Calculated properties

the reaction SiClF2* → SiF2* + Cl* on Si/Ti-terminated C54-TiSi2(131) (axes a < b < c) | optB88-vdW//rev-vdW-DF2 (remark: the same calculation in rev-vdW-DF2 missed its lab check) | activation barrier from the adsorbed reactant 0.00 eV
the reaction Al(N(CH3)2)2F* → Al(N(CH3)2)2* + F* on Al-terminated Al3Ta(110) | r2SCAN+rVV10//rev-vdW-DF2 (remark: the same calculation in rev-vdW-DF2 missed its lab check) | activation barrier from the adsorbed reactant 0.92 eV | energy of the transition state relative to the gas-phase reactant -2.46 eV
reaction Ni(Me-amd)* → Ni(CH3NC(CH3)NCH2)* + H* on Ni/Si-terminated NiSi(111), Me-amd: N,N'-dimethylacetamidinate | r2SCAN+rVV10//rev-vdW-DF2 (remark: the same calculation in rev-vdW-DF2 missed its lab check; the barrier may be too low, as DFT didn't follow the whole path) | activation barrier from the adsorbed reactant 1.31 eV
surface reaction BH3_ads → BH2_ads + H_ads on single-crystal Mo(110) | RPBE//rev-vdW-DF2 | activation barrier from the adsorbed reactant 0.35 eV | energy of the transition state relative to the gas-phase reactant -2.09 eV